{"compound": "LuVO4", "space_group": "Cmcm", "method": "DFT-r2SCAN", "calculated density [g/cm³]": 5.61, "formation energy with respect to competing phases [meV atom⁻¹]": 77, "cohesion energy [eV per atom]": 6.56, "experiment": "LuVO4 (zircon type, I41/amd): density 6.23 g/cm³"}
{"compound": "La3CuGeSe7", "space_group": "P6_3", "method": "r2SCAN+rVV10", "calculated density [g/cm³]": 6.00, "formation energy with respect to competing phases [meV atom⁻¹]": -48, "cohesion energy [eV per atom]": 4.96}
{"compound": "Nb3V", "space_group": "Cmcm", "method": "DFT-PBEsol", "calculated density [g/cm³]": 8.34, "formation energy with respect to competing phases [meV atom⁻¹]": 68, "density of states at the Fermi energy [per eV per atom]": 1.51}
{"compound": "chromium silicon tritelluride", "space_group": "R-3", "method": "r2SCAN+rVV10", "calculated density [g/cm³]": 5.48, "formation energy with respect to competing phases [meV atom⁻¹]": -51, "cohesion energy [eV per atom]": 3.52, "experiment": "density 5.621 g/cm³ (hexagonal, calculated from X-ray cell)"}